Compound & Space group & System & Method & Remark & Energy of substitution [eV] \\
\hline
LiNbO3-type MgTiO3 & R3c & In substituting for Ti, 1 in 8 & DFT-HSE06 & doubtful: it includes the strain energy of another functional's geometry & 8.06 \\